{"compound": "La-Rh-Sn compound La2Rh2Sn3", "space_group": "No. 12", "method": "r2SCAN", "elastic constant C44 [GPa]": 47.1, "elastic constant C55 [GPa]": 34.2, "elastic constant C66 [GPa]": 28.2, "elastic constant C15 [GPa]": 8.4, "elastic constant C25 [GPa]": -11.5, "elastic constant C35 [GPa]": 12.9}
{"compound": "Y-Sc-In compound Y6ScIn", "space_group": "No. 123", "method": "r2SCAN", "elastic constant C11 [GPa]": 69.8, "elastic constant C12 [GPa]": 33.6, "elastic constant C13 [GPa]": 34.0, "elastic constant C33 [GPa]": 70.4, "elastic constant C44 [GPa]": 36.8, "elastic constant C66 [GPa]": 31.1}
{"compound": "copper nickel gold oxide CuNiAuO4", "space_group": "No. 74", "method": "r²SCAN+U", "elastic constant C11 [GPa]": 215, "elastic constant C12 [GPa]": 124, "elastic constant C13 [GPa]": 129, "elastic constant C22 [GPa]": 253, "elastic constant C23 [GPa]": 145, "elastic constant C33 [GPa]": 208}
{"compound": "AgAs2F12", "space_group": "No. 2", "method": "r²SCAN+rVV10", "elastic constant C11 [GPa]": 30.2, "elastic constant C12 [GPa]": 12.4, "elastic constant C13 [GPa]": 16.8, "elastic constant C22 [GPa]": 57.4, "elastic constant C23 [GPa]": 16.1, "elastic constant C33 [GPa]": 40.3}
{"compound": "Sc-Ag-Ga compound Sc8AgGa2", "space_group": "No. 12", "method": "r2SCAN", "elastic constant C44 [GPa]": 55.7, "elastic constant C55 [GPa]": 15.7, "elastic constant C66 [GPa]": 45.5, "elastic constant C15 [GPa]": -3.6, "elastic constant C25 [GPa]": -3.7, "elastic constant C35 [GPa]": 4.5}
{"compound": "double perovskite TaScBa2O6", "space_group": "No. 225", "method": "r2SCAN", "elastic constant C11 [GPa]": 302, "elastic constant C12 [GPa]": 93.7, "elastic constant C44 [GPa]": 102}
{"compound": "Y-Mg-Sn compound Y6Mg5Sn", "space_group": "No. 65", "method": "r2SCAN", "elastic constant C11 [GPa]": 103, "elastic constant C12 [GPa]": 3.8, "elastic constant C13 [GPa]": 40.1, "elastic constant C22 [GPa]": 101, "elastic constant C23 [GPa]": 38.9, "elastic constant C33 [GPa]": 66.9}
{"compound": "Sc-Mg compound Sc4Mg3", "space_group": "No. 139", "method": "r2SCAN", "elastic constant C11 [GPa]": 103, "elastic constant C12 [GPa]": 7.1, "elastic constant C13 [GPa]": 40.6, "elastic constant C33 [GPa]": 65.8, "elastic constant C44 [GPa]": 57.1, "elastic constant C66 [GPa]": 18.5}